Calculated properties

Ca2AuGe [Fm-3m] by r2SCAN -> heat of formation -0.73 eV/atom